| crystal | space group | system | functional | remark | surface energy per unit area [J/m^2] |
|---|---|---|---|---|---|
| α-Na2S2 | P-62m | (10-12) surface plane | r²SCAN+rVV10 | - | 0.51 |
| SbC2N2F5 | Cmcm | (201) surface plane | r²SCAN+rVV10 | - | 0.14 |
| V3W2Re2Os2Al | I4/mmm | (001) surface plane | r2SCAN | - | 3.26 |
| Cu2TiAl | Fm-3m | (331) surface plane | r2SCAN | - | 2.06 |
| LuCuZn2O4 | P-3m1 | (01-11) surface | r2SCAN | may be polar | 1.33 |
| CaO2 | C2/c | (111) surface plane | r2SCAN | - | 0.75 |
| TbBiCu2O2S2 | P4mm | (103) surface plane | r2SCAN | may be polar | 0.71 |
| In4Nb7Mo5O24 | Cm | (001) surface plane | r2SCAN | perhaps lowered by a distortion | 0.13 |
| LiBaPd | Pnma | (101) surface plane | r2SCAN | - | 0.52 |
| GeNb4Se8 | P63mc | (0001) surface plane | r²SCAN+rVV10 | - | 0.18 |
| MnGeN2 | Pna21 | (120) surface | r2SCAN | - | 1.74 |
| Y5Ni2 | C2/c | (201) surface plane, non-spin-polarized | r2SCAN | - | 1.19 |
| Cs2La2GeTe2 | R-3m | (0001) surface | r²SCAN+rVV10 | - | 0.10 |
| NaTiO(OH)3 | R-3 | (10-14) surface plane | r2SCAN | - | 0.35 |
| Zr9C6As4 | C2/m | (11-1) surface plane | r2SCAN | - | 1.39 |
| ZrGe | Pnma | (211) surface | r2SCAN | - | 1.49 |